* TaMoSe4 in P-6m2, #187, sulfur atom occupying a selenium lattice site (SSe) (next to 3 Mo), site fraction 1/16: rev-vdW-DF2 lattice parameter a 3.368 Å, unit-cell parameter c 12.90 Å, average distance from the dopant site to its 3 nearest neighbors 2.430 Å, ΔV/V (per-atom volumes) -0.791 %
* SnGeTe2 in Cm: GGA-PBEsol lattice parameter a 7.498 Å, cell length b 4.294 Å, unit-cell parameter c 7.463 Å, mass density 6.543 g/cm^3, mean NN distance 2.915 Å, angle between the a and c axes of the conventional cell 109.4 deg